DFT results

[r2SCAN meta-GGA] AgZnGaTe3 (Cm), element: Te: mean screening shift of the Te 3d5/2 core level = 0.87 eV
[r2SCAN meta-GGA] rhombohedral NiMo17N36 (R3m, #160): formation energy = -0.3 eV per atom
[r2SCAN meta-GGA] KGeSb (P63mc): total magnetic moment per atom = 0.0 μ_B/atom
[learned potential, on a structure that it relaxed and DFT didn't] hexagonal WNiP2 (10-14) surface (P63/mmc, #194): MLIP adsorption energy of CO at the MLIP-relaxed geometry, without DFT relaxation = -1.26 eV